r2SCAN meta-GGA run on GaIn2As3 [P21], neutral Ga_In (site 2 of 2), 24 atoms per supercell finished: mean radial shift ⟨Δr⟩ of the defect's first neighbours (negative if inward) = -0.129 Å, largest displacement of a host atom = 0.144 Å
r²SCAN+D3(BJ) run on InSb3SeTe5 [R3m], neutral Se_Sb (site 3 of 3), 40 atoms per supercell finished: mean radial shift ⟨Δr⟩ of the defect's first neighbours (negative if inward) = 0.051 Å, largest displacement of a host atom = 0.292 Å
r2SCAN meta-GGA run on YMn2Al5 [I4/mmm], neutral Y-on-Al antisite (12-fold site), 32-atom cell finished: mean radial shift ⟨Δr⟩ of the defect's first neighbours (negative if inward) = 0.072 Å, largest displacement of a host atom = 0.100 Å
r2SCAN meta-GGA run on Al8Rh2Ti [Immm], neutral V_Al (next to 8 Al, 2 Rh and 2 Ti), 33 atoms per supercell finished: mean radial shift ⟨Δr⟩ of the defect's first neighbours (negative if inward) = -0.023 Å, largest displacement of a host atom = 0.265 Å